Calculations on the transition state of the gas-phase ligand exchange Ni(CH2CHCH2)Cp + SiF4 → NiCpF + SiF3CH2CHCH2 (singlet path, step 1 of 2) with ωB97X-D3(BJ) (remark: spin-contaminated) yield a d(Si–C) for the bond formed by the reaction of 2.10 Å and a Si-C MBO (bond formed on reaction) of 0.68.

Calculations on the transition state of the gas-phase reaction CoCp2 + Si(OCH3)(OSiH3)3 → Co(CH3O)Cp + Si(OSiH3)3(cyclo[CHCHCHCHCH]) (doublet path, step 1 of 2; second reactant: a molecular model of a methoxy group; surface modeled: silica) with ωB97X-D3(BJ) (remark: another of the model's groups binds in the highest saddle, which may lie too low; spin-contaminated) yield a d(Si–C) for the bond formed by the reaction of 2.02 Å and a Si-C MBO (bond formed on reaction) of 0.78.

With ωB97X-D3(BJ), we obtain for the first-order saddle point on the gas-phase protolysis pathway from Si(CH3)2(OH)2 + H2O to Si(CH3)(OH)3 + CH4 (reaction path with 2S+1 = 1) a breaking silicon–carbon bond distance of 2.18 Å, a MBO(Si–C) for the breaking bond of 0.61, a breaking hydrogen–oxygen bond distance of 1.25 Å, a MBO(H–O) for the breaking bond of 0.41, an incipient Si–O bond distance of 1.90 Å and a Mayer bond index for the forming Si-O bond of 0.72.

With ωB97X-D3(BJ), we obtain for an intermediate of the gas-phase ligand exchange Ni(CH2CHCH2)Cp + SiH2I2 → NiCpI + SiH2ICH2CHCH2 (spin singlet, Ni-C retained and Ni-I formed, other reacting bonds absent) a d(Si–C) for the bond formed by the reaction of 2.74 Å and a Si-C MBO (bond formed on reaction) of 0.12.

With ωB97X-D3(BJ), we obtain for the gas-phase protolysis Si(CH3)4 + CH3SH → Si(CH3)3(SCH3) + CH4 a reacting Si-C bond length in reactant 1 of 1.88 Å, a Si–C Mayer bond order in the first reactant (reacting bond) of 1.12, a Si Hirshfeld charge (first reactant) of 0.39 e, a bond distance d(H–S) (reactant 2, reacting bond) of 1.34 Å and a second-reactant Mayer bond order for the H–S bond that undergoes reaction of 0.98.

Calculations on the third transition state in the aqueous cleavage of the Si-C bond of SiF3-CH2NH2 (a cluster model of a low-k film, as made or after a plasma) by HF2⁻ (3 further explicit waters, etchant at 1 mol/L, associative path; at this point: Si-C breaks and 3 H transfers) with B3LYP-D4/C-PCM yield a length of the Si–C bond to the leaving group of 2.851 Å and an absolute value of the imaginary frequency of 871 cm-1.

Calculations on the gas-phase protolysis SiF(CH3)2(N(CH3)2) + HF → SiF2(CH3)(N(CH3)2) + CH4 with ωB97X-D3(BJ) yield a reacting Si-C bond length in reactant 1 of 1.86 Å, a Si–C Mayer bond order in the first reactant (reacting bond) of 1.13, a Si Hirshfeld charge (first reactant) of 0.46 e, a bond distance d(H–F) (reactant 2, reacting bond) of 0.93 Å and a second-reactant Mayer bond order for the H–F bond that undergoes reaction of 0.97.

With B3LYP-D4/C-PCM, we obtain for the second transition state in the aqueous cleavage of the Si-C bond of Si(OH)3-CH3 (a cluster model of a low-k organosilicate) by F⁻ (6 further explicit waters, etchant at 1 mol/L, associative path; at this point: Si-C breaks and H transfer) a length of the Si–C bond to the leaving group of 2.453 Å and an absolute value of the imaginary frequency of 1324 cm-1.

With B3LYP-D4/C-PCM, we obtain for SiF3-CH2F in an aqueous medium (bond at the dash intact, prior to any attack) a length of the Si–C bond to the leaving group of 1.857 Å.

With ωB97X-D3(BJ), we obtain for the reactant complex of the gas-phase reaction Hf(CH3)2Cp2 + Si(OH)3(Si(OH)3) → Hf(Si(OH)3)(CH3)Cp2 + Si(OH)3(CH3) (singlet; second reactant: a molecular model of an oxygen vacancy, which is an Si-Si bond; surface modeled: silica) a d(Si–C) for the bond formed by the reaction of 3.75 Å and a Si-C MBO (bond formed on reaction) of 0.00.